Simulation summary

Calculations on the reaction SiCl3I* → SiCl2I* + Cl* on Si-terminated MnP-type RhSi(011) (axes b < a < c) with harmonic transition-state theory on r2SCAN+rVV10//rev-vdW-DF2 (remark: the same calculation in rev-vdW-DF2 missed its lab check on barriers; further bonds break past the saddle) yield a log10(kf/s⁻¹) at 200 °C of 8.1, a log10(kf/s⁻¹) at 300 °C of 8.9, a log10(kf/s⁻¹) at 400 °C of 9.5, a log10 of the site-normalized backward rate constant in s⁻¹ at unit coverages, 300 °C of -4.8 and a common logarithm of the reaction probability per molecule striking the surface from the gas at 300 °C of -1.9.